DFT results

With r2SCAN meta-GGA, we obtain for an O atom (bonded to 3 Ga; 3.63 Å from the defect) at interstitial H (charge +1; as a hydroxyl; nearest metals Ga at 2.4 Å, Ga at 2.6 Å, Zn at 2.6 Å, Zn at 2.9 Å and Ga at 3.0 Å) in low-density amorphous InGaZnO4 (5.53 g/cm³) (remark: not checked against measurements; a learned potential made the glass; without the cell's charged background, about 0.2 eV higher per unit of positive charge; with the core hole its sign may differ) an initial-state O 1s binding-energy shift (relative to its element's mean in the defect-free film) of 0.98 eV and an initial-state O 1s binding-energy shift (relative to the same atom without the defect) of 0.12 eV.